Calculated properties

compound  symmetry  system  method  remark  result  measured
TiIr2  C2/m  Ag substituting for Ir (next to 7 Ir and 5 Ti), 1 in 24  r2SCAN  -  unit-cell parameter a 8.609 Å; cell parameter along the b axis 3.892 Å; lattice constant c 5.431 Å; mean distance between the dopant and its 12 nearest neighbours 2.780 Å; relative change in volume per atom 0.514 %  -
Zr<sub>4</sub>GeC<sub>2</sub>As  -  (11-20)-oriented slab, ~8 Å thick, outermost Zr replaced by Hf  HSE06  -  theoretical E<sub>gap</sub> 0.0 eV  -
Pt3PdCoNiSi6  Pm  -  PBEsol  doubtful  ΔH<sub>mix</sub> relative to Pt<sub>3</sub>PdNi<sub>2</sub>Si<sub>6</sub> (Pmm2) and Pt<sub>3</sub>PdCo<sub>2</sub>Si<sub>6</sub> (Pmm2) -17.82 meV/atom  -
SnSi<sub>5</sub>C<sub>6</sub>  C222  P<sub>C</sub> defect (next to 4 Si), 1 in every 12 substituted  r2SCAN  -  unit-cell parameter a 4.543 Å; cell parameter along the b axis 13.57 Å; lattice constant c 4.545 Å; mean distance between the dopant and its 4 nearest neighbours 2.181 Å; relative change in volume per atom 4.818 %  -
scandium indium gallium nitride Sc<sub>2</sub>In<sub>2</sub>GaN<sub>5</sub>  R3m  V<sub>Sc</sub><sup>×</sup> defect (site 1 of 2), 30-atom supercell, elemental reference states  PBEsol  -  defect formation energy 9.1 eV  -
YNa<sub>2</sub>KBr<sub>5</sub>Cl  P1  -  SCAN  doubtful  hole effective mass (harmonic mean over directions) 6.429 m_0  -
uranium antimonide (USb)  Pm-3m  -  HSE06  -  density of electronic states g(E) within roughly 0.2 eV on either side of the Fermi level 0.587 states/eV per atom; spin polarization around the Fermi energy 75.74 %; maximum site-projected spin moment 2.588 Bohr magnetons  USb (phase not stated): ordered moment = 2.78 μB (for U, 78 K, neutron diffraction)
Sr2Pd4PSb3  P-4m2  -  r2SCAN+SOC  -  density of electronic states g(E) within roughly 0.4 eV on either side of the Fermi level 0.464 states/eV per atom  -
ordered Hf<sub>0.5</sub>Ti<sub>0.5</sub>S<sub>2</sub>  C2/m  two-dimensional crystal, 2 layers thick  HISS  -  ionisation energy 7.0 eV  -
lithium yttrium arsenide Li<sub>3</sub>YAs<sub>2</sub>  C2/m  Sb<sub>As</sub> defect, 1 in every 8 substituted  PBEsol  -  theoretical E<sub>gap</sub> (HOMO-LUMO) 0.000 eV  -
YSI  Pmmn  two-dimensional crystal, 2 layers thick  rVV10  -  cleavage energy E<sub>cl</sub> 0.3 J m⁻²  -
magnesium hafnium tin oxide Mg<sub>2</sub>HfSnO<sub>6</sub>  R3  Lu<sub>Hf</sub> defect, 1 in every 4 substituted  WC  -  M<sub>tot</sub> per cell 0.999 Bohr magnetons; maximum site-projected spin moment 0.091 Bohr magnetons  -
Ca-La-Ir compound Ca<sub>2</sub>La<sub>3</sub>Ir<sub>2</sub>  C2/m  (1 1 0) surface plane, 11.2-Å-thick slab  PBEsol  -  density of electronic states g(E) within roughly 0.2 eV on either side of the Fermi level 0.833 states/eV per atom  -
Ti-Nb-Ru compound TiNb<sub>2</sub>Ru<sub>3</sub>  P-3m1  (10-10) surface plane, 15.2-Å-thick slab  r2SCAN  -  mean NN distance 2.576 Å; minimum nearest-neighbour distance 2.484 Å  -
Zr-Ni-Al compound Zr<sub>5</sub>Ni<sub>4</sub>Al  P4/m  Nb<sub>Zr</sub> defect (4-fold site), 1 in every 15 substituted  SevenNet-l3i5 (machine-learned potential)  -  substitutional energy 0.5 eV  -
Nb-Ni-Cu compound Nb<sub>4</sub>NiCu<sub>3</sub>  Pmm2  -  r2SCAN  -  density of electronic states g(E) within roughly 0.4 eV on either side of the Fermi level 0.651 states/eV per atom  -
MoN  P31c  Hf substituting for Mo (site 1 of 2), 1 in 24  AM05  doubtful: it includes the strain energy of another functional's geometry  substitutional energy -1.9 eV  -
Ti-Nb-Fe-Co compound Ti<sub>6</sub>Nb<sub>3</sub>FeCo<sub>2</sub>  Cmmm  -  PET-OMat-S (machine-learned potential)  -  heat of formation -0.2 eV atom⁻¹  -
niobium vanadium sulfide NbV<sub>2</sub>S<sub>6</sub>  P-31m  -  LDA  -  theoretical E<sub>gap</sub> 0.0 eV  -
Fe-Co-Ni compound Fe<sub>2</sub>Co<sub>2</sub>Ni  I4mm  (1 1 0) surface plane, 6.9-Å-thick slab  r2SCAN  -  work function Φ 4.4 eV  -
BAl<sub>4</sub>PSb<sub>4</sub>  Cm  -  r2SCAN  -  unit-cell parameter a 7.168 Å; cell parameter along the b axis 4.141 Å; lattice constant c 17.28 Å; mass density 4.164 g/cm^3; mean NN distance 2.471 Å; average Sb nearest-neighbor distance 2.497 Å  -
Sr-Mg-Ga compound SrMgGa<sub>4</sub>  P-6m2  -  PBEsol  without LO-TO splitting  top zone-centre optical mode 207 cm-1  -
ErSF  P4/nmm  -  v2-sregTM  not the ground state  density of electronic states g(E) within roughly 0.2 eV on either side of the Fermi level 1.652 states/eV per atom; spin polarization around the Fermi energy -94.57 %; maximum site-projected spin moment 2.842 Bohr magnetons  -
calcium bismuth selenide Ca<sub>2</sub>Bi<sub>2</sub>Se<sub>5</sub>  P-3m1  Mg<sub>Ca</sub> defect, 1 in every 8 substituted  HSE06+D3(BJ)  -  theoretical largest spacing between adjacent energy levels near the Fermi level 1.273 eV; theoretical E<sub>gap</sub> (HOMO-LUMO) 1.273 eV  -